DFT results

[PET-OMat-S (machine-learned potential)] zirconium tantalum silicide (Zr3TaSi8) (space group C222) (remark: without LO-TO splitting): highest optical phonon frequency at Γ = 374 cm⁻¹
[rev-vdW-DF2] Se2SiTi (space group Pmm2): computed band gap Eg = 0.00 eV
[RPBE] intermetallic Ru2PtNi (space group P4/mmm): near-Fermi-level density of states (DOS, window half-width ≈ 0.2 eV) = 1.796 states/eV per atom, ⟨vF⟩ = 2.832 10⁵ m/s, GH = 121.0 GPa, Young's modulus (Voigt–Reuss–Hill average) = 313.4 GPa, single-crystal elastic constant C11 = 392.0 GPa, single-crystal elastic constant C12 = 179.7 GPa
[PBE] AlAs2B (space group R3m): a-axis lattice constant = 3.719 Å, cell length c = 18.74 Å, ρ = 4.165 g/cm3, ⟨dNN⟩ = 2.199 Å, minimum distance from As to its nearest neighbors = 2.088 Å, longest As bond length in the first coordination shell = 2.486 Å
[HSE06@PBE] cadmium zinc fluoride (Cd2ZnF6) (space group Immm), pressurized to 12 GPa: computed Eg (direct) = 5.617 eV
[PBEsol] InAl7N8 (space group P3m1): formation energy per atom = -1.28 eV/atom
[SevenNet-0 (machine-learned potential)] Sn3Ge4C (space group P3m1) (remark: doubtful: it relaxed to a cell whose proportions differ from the given one's by over 8%): volume = 24.0 Å^3/atom
[PBE] 2H-Se2W (space group P63/mmc), [1-100]–[0001] shear strain: +4.5% (remark: doubtful): electron band mass = 0.44 m₀
[PBEsol] PbTiO3 (space group P4mm), +2.4% biaxial strain in the (001) plane: computed band gap Eg = 1.62 eV
[r2SCAN] ordered GeS0.5Se1.5 (space group C2), biaxially strained by +2.4% in the (001) plane, cell otherwise fixed: ⟨dNN⟩ = 2.323 Å, minimum distance from Se to its nearest neighbors = 2.375 Å, longest Se bond length in the first coordination shell = 2.382 Å
[PET-OMAD-S (machine-learned potential)] ordered Ge0.3Si0.7 (space group R3m): formation energy per atom = 0.01 eV/atom
[MACE-MPA-0 (machine-learned potential)] ordered NiGe0.5Si0.5 (space group P21/m), (001) biaxial strain, ε = -1%: volume = 12.8 Å^3/atom
[PBEsol] SnZn2O3 (space group P63mc): formation energy per atom = -1.27 eV/atom
[SevenNet-0+D3(BJ) (machine-learned potential)] ordered AuI0.5Br0.5 (space group I41md): lowest zone-centre optic mode frequency (negative when imaginary) = -28.38 cm⁻¹
[PBEsol] ordered Mg0.25Zn0.75O (space group P3m1), (11-20) biaxial strain, ε = -2.4%: a-axis lattice constant = 3.212 Å, cell length c = 10.10 Å, ρ = 5.106 g/cm3, ⟨dNN⟩ = 1.958 Å, minimum distance from Mg to its nearest neighbors = 1.949 Å, longest Mg bond length in the first coordination shell = 1.973 Å
[PBE0] TlInTi2S6 (space group Pmm2) (remark: doubtful: the step to a band edge, which was taken from another method's bands, may not hold here): computed Eg (direct) = 1.900 eV
[PBEsol] palladium gold tin antimonide (PdAuSn4Sb4) (space group C222), +2.4% strain applied along the [010] axis (remark: doubtful): near-Fermi-level density of states (DOS, window half-width ≈ 0.2 eV) = 0.511 states/eV per atom, E_strain = 3.211 meV per atom
[PBE] calcium lead ruthenium oxide (CaPbRu2O6) (space group Imm2): volume = 12.2 Å^3/atom
[HSE06@PBE] AlCNa3Se (space group Ima2), biaxially strained by +2% in the (001) plane, cell otherwise fixed: computed Eg (direct) = 1.547 eV
[PBE] cadmium mercury zinc sulfide (CdHgZn2S4) (space group P1), P1-ordered, unlike-pair fraction 54% (remark: doubtful: it includes the strain energy of another functional's geometry): ΔE relative to the Cm ordered structure (46% unlike pairs) = -20.21 meV per atom
[PBE+D3(BJ)] MoS3SeW (space group P3m1), -4.5% strain along [0001], no Poisson relaxation (remark: doubtful): average electronic part of the relative permittivity = 13.93, mean long-wavelength refractive index = 3.732
[revPBE] Al3PAs2 (space group Imm2), +2% uniaxial strain along [100]: E_strain = 3.002 meV per atom, longitudinal stress in uniaxial tension (+) or compression (−) = 2.103 GPa
[r2SCAN] indium copper oxide (InCu7O4) (space group C2/m): formation energy per atom = -0.49 eV/atom
[WC] ordered Hf0.25Zr0.75O2 (space group Amm2), +1.5% strain applied along the [100] axis: computed band gap Eg = 4.03 eV
[PBE] GeN2OSi (space group Cm), -1.5% strain applied along the [010] axis: computed band gap Eg = 3.47 eV
[PBEsol] rock salt InN (space group Fm-3m), -0.8% strain applied along the [001] axis (remark: doubtful): near-Fermi-level density of states (DOS, window half-width ≈ 0.2 eV) = 0.021 states/eV per atom
[PBEsol] lutetium titanium oxide (Lu4Ti3O12) (space group R-3): electron band mass = 1.34 m₀
[PBE+U] F2MnO3V (space group P21/m): magnetization M = 0.57 Bohr magnetons per atom
[revPBE] ReTe2 (space group P63/mmc): near-Fermi-level density of states (DOS, window half-width ≈ 0.2 eV) = 0.889 states/eV per atom
[PBE] Pb2Ge2C (space group Cm): ρ = 7.907 g/cm3, ⟨dNN⟩ = 2.340 Å, a-axis lattice constant = 12.21 Å, lattice constant b = 3.501 Å, cell length c = 11.91 Å, lattice parameter β (conventional cell) = 109.5 degrees
[PBEsol] ordered In0.5Al0.5Sb (space group P-4m2), (110) biaxial strain, ε = +1%: strain along the (110) plane normal = -1.049 %
[PBEsol] strontium zirconium tin oxide (Sr2ZrSnO6) (space group P4/m): hole conductivity effective mass (directional harmonic mean) = 1.147 m₀